- NaScO2 (I41/amd): HSE06+BSE refractive index n at 589 nm with electron-hole interaction 2.115
- Mg3 Zn1 (P$\bar{6}$m2): HISS cell volume per atom 21 Å3/atom
- Au1 Ba2 Cu1 (Fm$\bar{3}$m): HSE06 hybrid DFT formation energy per atom -0.3 eV/atom
- Ag2 Ga3 Li1 O6 (C2/m): MVS hole effective mass (harmonic mean over directions) 1.456 m₀